| crystal | space group | method | result |
|---|---|---|---|
| orthorhombic C6H8NNaO5 | Ima2 | DFT-r2SCAN | r2SCAN gap without SOC 2.10 eV |
| orthorhombic Sr3Ni6As4P2 | Immm | DFT-r2SCAN | mean atomic volume 17.4 A^3/atom |
| monoclinic InNbOCl4 | C2 | r²SCAN+rVV10 | Bader partial charge averaged over In sites 0.86 e; Bader partial charge averaged over Nb sites 2.58 e; Bader partial charge averaged over O sites -1.05 e; Bader partial charge averaged over Cl sites -0.60 e |
| monoclinic Cs2YScTe4 | P2/m | r²SCAN+rVV10 | Te 5p electron count per atom (filled states) 4.9; mean energy of the filled tellurium 5p states measured from the valence band edge -1.81 eV |